| compound | case | theory | remark | result |
|---|---|---|---|---|
| reaction iPr-amd* → CH3CH(CH3)NC(CH3)NC(CH3)CH3* + H* on Al/Cu-terminated θ-CuAl2(101) | iPr-amd: N,N'-diisopropylacetamidinate | RPBE//rev-vdW-DF2 | not checked against measurements | reaction energy for separately adsorbed reactants and products 0.47 eV |
| amorphous CaMgSi2O6 | reaction Ca-O + NH3 → Ca-NH2 + H-O of one molecule with one Ca-O bond, lowest found in a search over such bonds | PBE0-D3(BJ) on r2SCAN+rVV10 geometries | barely checked against measurements; a learned potential made the glass; probably about 0.2 eV too low, to judge by coupled cluster on molecules; the search is unsure in glasses with a metal; the attacked bond doesn't fully break | ΔE‡ (relative to the separated gas molecule and glass) 0.57 eV |
| rupture of the Zr–O bond of Zr(OH)3-OZr(OH)3 (a molecular model of ZrO2) on attack by acetic acid in water | 3 additional explicit water molecules, 1 M etchant, pathway in which the metal first binds the incoming group | ωB97M-V/C-PCM//B3LYP-D4 | this method missed its lab check; the change with temperature is unreliable; the metal has fewer neighbors than in many solids, so may react far more easily than its film; the metal may hold too few waters; ωB97M-V's barriers on metals are below measured ones; forms with a further bridge, which can be much lower, were left out | log10 of the reaction rate per bond in 1/s from the Eyring equation at 80 °C with 1 M etchant 3.8 |
| Ge(111) terminated with one F per outermost Ge atom | etch step (*Ge)GeF3 + HCl(g) → *GeH + GeClF3(g) (HCl breaking the last Ge-Ge back bond; once the site has reacted with 2 F2), simulation cell with a 1.25 nm² cross-section parallel to the surface | HSE06-D3(BJ)//r2SCAN+rVV10 | not checked against measurements; a better way to the gas may need less; an adsorbed atom starts beneath the surface; other bonds change too | E_des of the gaseous product 0.53 eV |